DFT results

Sc6TeS4 [C2/m, #12]
functional: PET-OMat-S (machine-learned potential)
remark: doubtful: the cell and its end members may not have kept one structure
formation energy referenced to the C2/m phases of Sc6S5 and Sc6Te5: 25.80 meV per atom

Sc6Te3S2 [C2, #5]
functional: r2SCAN+SOC
remark: doubtful: the cell and its end members may not have kept one structure
formation energy referenced to the C2/m phases of Sc6S5 and Sc6Te5: 34.91 meV per atom